Computed values

* B_Si at the (111) twin boundary of MnP-type NiSi, 1.14 nm² per solute atom: r2SCAN (remark: not checked against measurements) segregation energy from a substitutional site in bulk NiSi (negative if bound) (most stable site) -0.51 eV